First-principles data

SnSi2CGe2 (I-4m2, no. 119), (001) in-plane biaxial strain of -1.6%; rev-vdW-DF2; calculated band gap Eg: 0.00 eV
SnSi3O8 (Immm, no. 71); HSE06@PBE; calculated band gap Eg: 5.22 eV
BiScSeTe2, 2D form, uniaxially strained by +2.4% along a shortest lattice vector; r2SCAN meta-GGA; calculated band gap Eg: 0.94 eV
rock-salt calcium sulphide (Fm-3m, no. 225); DFT-LDA; calculated band gap Eg: 2.02 eV [experiment: band gap = 4.41 eV]